{"compound": "Cr2O3F", "space_group": "P1", "method": "r2SCAN+U", "formation energy [eV/atom]": -2.34}
{"compound": "Cr3Si2O7", "space_group": "P-3m1", "method": "r2SCAN+U", "formation energy [eV/atom]": -2.39}
{"compound": "ordered HgBr0.5Cl0.5", "space_group": "P2_13, #198", "method": "r2SCAN+rVV10", "formation energy [eV/atom]": -0.52}
{"compound": "CuMnCl3", "space_group": "R-3, #148", "method": "r2SCAN+U+rVV10", "formation energy [eV/atom]": -1.20}
{"compound": "LiWCl6", "space_group": "R3, #146", "method": "r2SCAN", "formation energy [eV/atom]": -1.30}
{"compound": "BaPd2Pb3", "space_group": "P6/mmm, #191", "method": "r2SCAN", "formation energy [eV/atom]": -0.41}
{"compound": "ReCoNi2", "space_group": "Pmmn, #59", "method": "r2SCAN", "formation energy [eV/atom]": 0.06}
{"compound": "Na3CuFe4O8", "space_group": "P1", "method": "r2SCAN", "formation energy [eV/atom]": -1.63}
{"compound": "Sr2Pd2Cd", "space_group": "Immm, #71", "method": "r2SCAN", "formation energy [eV/atom]": -0.61}
{"compound": "SrNiAl4Si2", "space_group": "P4/mmm, #123", "method": "r2SCAN", "formation energy [eV/atom]": -0.42}
{"compound": "PtTeCl", "space_group": "C2/m, #12", "method": "r2SCAN+D4", "formation energy [eV/atom]": -0.46}
{"compound": "Cs3MnCl5", "space_group": "I4/mcm, #140", "method": "r2SCAN+U+rVV10", "formation energy [eV/atom]": -2.10}
{"compound": "NaCeTe2", "space_group": "I41/amd", "method": "r2SCAN", "formation energy [eV/atom]": -1.59}
{"compound": "monoclinic K2TeBr6", "method": "r2SCAN+rVV10", "formation energy [eV/atom]": -1.16}
{"compound": "BaMo3Te3", "space_group": "P6_3/m, #176", "method": "r2SCAN", "formation energy [eV/atom]": -0.73}
{"compound": "LaFe4P2", "space_group": "P4_2/mnm, #136", "method": "r2SCAN", "formation energy [eV/atom]": -0.56}
{"compound": "WSe2", "space_group": "P31m", "method": "PBE", "formation energy [eV/atom]": -0.41, "expt.": "WSe2 (P63/mmc): formation enthalpy = -185.5 kJ/mol, or -0.6409 eV/atom (powder, 298.15 K, fluorine combustion calorimetry)"}
{"compound": "CsAgPdF4", "space_group": "I-4m2, #119", "method": "r2SCAN+rVV10", "formation energy [eV/atom]": -1.72}
{"compound": "BaPbF4", "space_group": "P4/nmm, #129", "method": "HSE06+D3", "formation energy [eV/atom]": -3.21}
{"compound": "SmRh5", "space_group": "P6/mmm", "method": "PBE", "formation energy [eV/atom]": -0.29}
{"compound": "Hf2Ir2Zn", "space_group": "P4/mbm, #127", "method": "PBE", "formation energy [eV/atom]": -0.64}
{"compound": "CsCuZrSe3", "space_group": "Cmcm", "method": "HSE06", "formation energy [eV/atom]": -1.32}
{"compound": "NbIrAl", "space_group": "P-62c, #190", "method": "r2SCAN", "formation energy [eV/atom]": -0.70}
{"compound": "SrZn2", "space_group": "I4/mmm", "method": "r2SCAN", "formation energy [eV/atom]": -0.23}